Computed values

compound, symmetry, case, functional, remark, E_f [eV/atom]
SrRhCoAs2, I-4m2, -, HSE, doubtful: it includes the strain energy of another functional's geometry, -0.7
ordered In0.5Ga0.5As0.625Sb0.375, Amm2, -, r²SCAN, -, -0.3
MgPdGa, P-62m, -, GGA-PBEsol, -, -0.6
GaAlS3, R3c, -, PET-OMat-S (machine-learned potential), -, -0.7
Hf3ZrTi4Mn4Ru4, P-43m, -, GGA-PBEsol, -, -0.4
Sn2PtSe6, C2/m, "freestanding sheet, 1 layer thick", r²SCAN+rVV10, -, -0.4
NiPS, P21/c, -, TM, doubtful: it includes the strain energy of another functional's geometry, -0.4
Au4CuGa2, Pbam, -, BEEF-vdW, doubtful: it includes the strain energy of another functional's geometry, -0.1
ZnAs2F12, P-1, -, r²SCAN+D3(BJ), -, -2.3
ScPd2Ni, P4/mmm, -, GGA-PBEsol, -, -0.7
LaCoGeN, P4/nmm, -, MACE-MPA-0 (machine-learned potential), -, -0.8
CuZnBi, F-43m, -, MS2, -, 0.1